DFT results

wurtzite ZnO (P63mc), Mg on Zn's site next to a vacancy of Zn, charge 0, spin 1, about C1 symmetry, nucleus: Zn with 4 O at 1.94 to 2.00 Å, 3.97 Å from the atom with the most spin | PBEsol on HSE06 geometries | zinc-67 nuclear quadrupole coupling constant (NQCC) 11.4 MHz | Voronoi spin population of the atom 0.017 electrons